Computed values

formula  symmetry  case  method  remark  result
ZrTeH2  R3m  -  DFT (PBEsol)  -  E_f -0.68 eV/atom
FrRbK2OCl2  I4mm  -  DFT (PBEsol)  -  stiffness matrix element C33 27.71 GPa; stiffness matrix element C44 2.94 GPa; Poisson's ratio ν_H in the Hill approximation 0.311; aggregate compressional wave velocity V_P 2.696 km/s; shear sound speed (polycrystalline) 1.411 km/s; elastic Debye temperature θ_D 148.1 K
ZnGaAlSeTe3  P1, #1  -  HSE06 hybrid DFT  -  calculated minimum direct band gap 2.403 eV
W2Mo2S7Se  P3m1  +1.5% biaxial strain in the (0001) plane, other dimensions held  rVV10  -  strain energy 6.736 meV atom⁻¹; mean biaxial stress (tension positive) 3.692 GPa
BeHg3S2Se2  Fmm2  -  HSE06 hybrid DFT  -  minimum optical phonon frequency ω_min at the Γ point (imaginary modes negative) 27.51 cm-1
AlYSn2  I4/mmm  -  HISS  without LO-TO splitting  highest-frequency Γ mode without LO–TO splitting 233 cm-1
ScCu2Ga4  R-3m  -  DFT (PBEsol)  without LO-TO splitting  highest-frequency Γ mode without LO–TO splitting 267 cm-1
SrCu2SiS4  I-42m, #121  +3.6% (001) biaxial strain  HSE06 hybrid DFT  -  atomic volume 20.3 Å³ per atom